DFT results

A silicon-on-phosphorus substitution in orthorhombic AsPTa$_{2}$ [No. 44] (-1% equibiaxial strain parallel to (001), a {001} plane of the underlying tetragonal lattice, Si doping level 20%) was studied in DFT-PBE, where its density of states within about 0.4 eV of the Fermi level equals 0.261 states/eV per atom.
Within DFT (r2SCAN), the orthorhombic osmium diboride(100) surface (5.8 Å thick layer) is found to have a density of states within about 0.2 eV of the Fermi level of 0.310 states/eV per atom.
the trigonal CGe$_{4}$Sn(11-20) surface [No. 156] (7.8 Å thick layer) was studied in optB88-vdW, where its computed band gap equals 0.17 eV.
Within PET-OMAD-S (machine-learned potential), a neutral Zn vacancy in Ti2ZnSn [Pmmm] (32-atom cell, from the pure elements) is found to have a formation energy of 2.00 eV.
A neutral cadmium-site vacancy in trigonal CdO$_{2}$Zn [No. 156] (supercell of 36 atoms) was studied in DFT (r2SCAN), where its net spin moment of the cell equals 2 μB and its largest spin moment on one atom equals 0.346 μB.
the C49 zirconium disilicide(001) surface (7.4 Å thick layer) was studied in DFT-PBE, where its mean distance to the nearest neighbour equals 2.525 Å, its distance between the film's outermost nuclei equals 5.744 Å and its shortest distance between two atoms equals 2.389 Å.
orthorhombic AlInN$_{6}$Sc$_{4}$ [No. 65] was studied in hybrid DFT (HSE06), where its computed widest gap near the Fermi level equals 1.492 eV and its computed gap between filled and empty levels equals 1.492 eV.
The (001) surface of TiGe2O6 [C2] (17.3 Å film) was studied in DFT (LDA), where its ionization energy equals 8.64 eV.
Within DFT-PBEsol, a neutral Zn vacancy (site 5 of 5) in Mg3Zn5S8 [Pm] (32-atom cell, from the pure elements) is found to have a formation energy of 4.30 eV.
A two-dimensional crystal of rhombohedral gallium monosulfide [No. 160] (2-layer slab) was studied in HSE06@PBE, where its computed smallest direct gap equals 3.109 eV. Experiment gives bulk GaS (hexagonal layered, P63/mmc) a smallest direct gap of 3.1 eV.
Within MACE-MPA-0 (machine-learned potential), hexagonal Ag$_{2}$Au$_{3}$Eu [No. 191] is found to have a bulk modulus of 78 GPa.
Within r2SCAN+rVV10, a two-dimensional crystal of rhombohedral tantalum disulphide [No. 166] (1-layer slab) is found to have a formation energy of -1.17 eV per atom.